Computed values

- monoclinic MnHCl4 (C2/c): r2SCAN+U+rVV10 mh* at 2° from [10−1] 3.2 m_e, mh* at 2° from [101] 40 m_e
- triclinic Pb5Ti5O14 (P1): r2SCAN+U average Bader volume per Pb atom 21.6 Å^3, average Bader volume per Ti atom 8.1 Å^3, average Bader volume per O atom 13.4 Å^3
- triclinic CsTe2F9 (P-1): r2SCAN+rVV10 cesium 5p occupation number per atom 6.0, mean energy of the filled cesium 5p states measured from the valence band edge -4.84 eV, tellurium 5s occupation number per atom 1.6, mean energy of the filled tellurium 5s states measured from the valence band edge -7.46 eV, tellurium 5p occupation number per atom 1.5, mean energy of the filled tellurium 5p states measured from the valence band edge -4.52 eV
- monoclinic Li4ZnBr6 (Cc): r2SCAN+rVV10 E_hull 43 meV/atom, cohesive energy per atom 3.05 eV atom⁻¹, density ρ 3.37 g/cm3
- Sr3Rh2Bi4 (C2/m): r2SCAN+rVV10 G-modulus 19.1 GPa, E 50.8 GPa, Poisson ratio (ν) 0.33, density ρ 8.38 g/cm3, hydrostatic bulk modulus 48.4 GPa, universal anisotropy index A^U 1.4
- C3H3IO2 (Cmce): r2SCAN+rVV10 energy separation ΔE to the next valence band 0.00 eV
- monoclinic AcP2O6Cl (C2/c): r2SCAN shifted to the HSE06 gap index of refraction at 589 nm along a principal axis tilted 12° from a 1.73, index of refraction along b at a wavelength of 589 nm 1.74, n (λ = 589 nm, E at 10° to c) 1.76
- tetragonal HgSnBi2 (P4/mmm): r2SCAN+rVV10 V/N 28.2 Å³/atom
- orthorhombic Ti2Pd2Sn (Cmcm): r2SCAN principal component of the electric field gradient at the tin site -8.37 ×10²¹ V/m², quadrupole asymmetry parameter for tin 0.69
- monoclinic C6H6CaCl2N2O (Pc): HSE06 calculated electronic band gap 4.79 eV
- tetragonal Ba2Au4Ge3As (P-4m2): r2SCAN principal component of the electric field gradient at the barium site -1.22 ×10²¹ V/m², quadrupole asymmetry parameter for barium 0.73, magnitude of CQ(Ba) 6.97 MHz, max. NQR freq. (Ba) 3.78 MHz, principal component of the electric field gradient at the arsenic site -10.3 ×10²¹ V/m², quadrupole asymmetry parameter for arsenic 0.00
- CsMgH3 (Pmmn): r2SCAN E_hull 0.0 meV/atom, cohesive energy per atom 2.22 eV atom⁻¹, density ρ 3.07 g/cm3
- monoclinic CsErP2O7 (P2_1/c): r2SCAN energy separation ΔE to the next valence band 0.00 eV
- monoclinic AcRh(AsO4)2 (C2/m): r2SCAN shifted to the HSE06 gap index of refraction along b at a wavelength of 589 nm 1.92, RI at 589 nm (along a) 1.93, refractive index n for 589 nm light polarised normal to (001) 1.99
- trigonal Zr4CSb2P (P-3m1): r2SCAN G-modulus 55.7 GPa, E 146 GPa, Poisson ratio (ν) 0.31, density ρ 6.88 g/cm3, hydrostatic bulk modulus 130 GPa, universal anisotropy index A^U 2.4
- Sc3HfIn4 (Pmma): r2SCAN free-carrier plasma frequency 2.68 eV, vF,rms 3.42 ×10⁵ m/s, ρλ 27.0 ×10⁻¹⁶ Ω m², lowest Drude plasma frequency 2.42 eV, largest principal value of ωp 2.93 eV, resistivity scaling figure of merit ρλ for the best axis 24.4 ×10⁻¹⁶ Ω m²